- Hf2S2Se4Ta [Cm]: vdW-DF3-opt1 heat of formation -1.27 eV atom⁻¹
- AsSeF [P63mc]: WC bulk modulus B_0 34 GPa
- Li5MnPt6 [Immm], spins ferromagnetic: r2SCAN meta-GGA net spin moment 0.36 μB/atom
- Mo3Se2SnTe6 [P3m1]: PET-OMat-S (machine-learned potential) (remark: doubtful: it includes the strain energy of another functional's geometry) heat of formation -0.23 eV atom⁻¹
- Ba2IrCuAl4 [Amm2]: SOGGA (remark: doubtful: it includes the strain energy of another functional's geometry) heat of formation -0.37 eV atom⁻¹
- Cu2GdO8Y3 [Amm2], +2% uniaxial strain along [010]: DFT (PBEsol) net spin moment 0.50 μB/atom
- IrNiCu3Al5 [P4mm]: DFT (PBEsol) (remark: doubtful) longitudinal acoustic velocity (polycrystalline average) 5.524 km/s, polycrystalline shear wave velocity 2.654 km/s, Debye characteristic temperature from elastic data 380.4 K
- AlCu4 [R-3m], +1.8% shear strain between [0001] and [11-20]: MACE-MPA-0 (machine-learned potential) E_strained − E_unstrained 0.565 meV per atom, σ_shear 0.796 GPa
- FeNi3S4 [P-43m], +3% biaxial strain in the (001) plane: DFT (PBEsol) net spin moment 0.08 μB/atom
- CMn6N2 [P-31m], at 15 GPa: PBEsol+DMFT maximum dynamically screened moment of a d shell in the paramagnetic state 1.117 μB, largest equal-time local magnetic moment of any d shell 2.267 μB, quasiparticle mass enhancement 2.508
- Ag2S2SiTe2Zn [C2]: PET-MAD-S 1.6 (machine-learned potential) polycrystalline shear modulus in the Voigt-Reuss-Hill approximation 18.17 GPa, isotropic Young's modulus in the Voigt–Reuss–Hill (VRH) scheme 48.67 GPa, Voigt-Reuss-Hill Poisson ratio ν_VRH 0.340, longitudinal acoustic velocity (polycrystalline average) 3.768 km/s, polycrystalline shear wave velocity 1.857 km/s, Debye characteristic temperature from elastic data 213.0 K
- Cl4HLi5 [I4/mmm]: HSE06 hybrid DFT unit-cell edge length a 3.532 Å, cell length c 24.96 Å, calculated density 1.893 g/cm^3, average nearest-neighbor distance ⟨d_NN⟩ 2.302 Å, shortest H–neighbor distance in the first coordination shell 2.046 Å, d_max from H to its first coordination shell 2.046 Å
- PtV4 [Fmmm], at 12 GPa: r2SCAN meta-GGA volume per atom 13.0 Å3/atom
- open-framework elemental silicon (Si24): HSE06 hybrid DFT conduction-band effective mass 0.28 m_0 [experimental value: Si (phase not stated): electron mass 0.19 m_e (smallest effective mass)]
- CoCu3Pt4 [I4/mmm]: BLYP DOS near E_F (about ±0.4 eV) 0.971 states/eV per atom, largest local spin magnetic moment μ_spin 1.864 μB
- LaO6Sr2W [C2/m], -1% biaxial strain in the (001) plane: DFT (PBEsol) computed bandgap 0.00 eV
- Cr2Ge2Y [I4/mmm], on the lattice of YCr2Si2: r2SCAN meta-GGA average nearest-neighbor distance ⟨d_NN⟩ 2.567 Å, mean bond length between the Ge site and its 5 nearest neighbours 2.463 Å
- Au2Hg2Y2Zn [P1]: DFT (PBEsol) (remark: doubtful: a label or description may not fit the structure that was computed) DOS near E_F (about ±0.4 eV) 0.506 states/eV per atom
- FePt4Ni4 [I4/mmm], -0.8% uniaxial strain along [100]: DFT (PBEsol) DOS near E_F (about ±0.2 eV) 0.958 states/eV per atom, spin polarisation in the vicinity of the Fermi level -25.23 %, largest local spin magnetic moment μ_spin 2.956 μB, E_strained − E_unstrained 0.777 meV per atom, stress along the uniaxial loading direction (positive for tension) -2.412 GPa
- Cs2TaSBr5 [I4mm]: HSE06 hybrid DFT volume per atom 36.7 Å3/atom
- Mo4ScW [C2/m]: OFR2 DOS near E_F (about ±0.2 eV) 0.667 states/eV per atom
- ordered Mg0.8Zn0.2Se [R3m]: PET-OMAD-S (machine-learned potential) heat of formation -1.10 eV atom⁻¹
- NiPt6Ru [P4/mmm], on the lattice of RuIr6Ni: r2SCAN meta-GGA (remark: doubtful) largest local spin magnetic moment μ_spin 1.067 μB
- O6Pb2SnZr [Pmm2]: evGW@r2SCAN computed bandgap 3.71 eV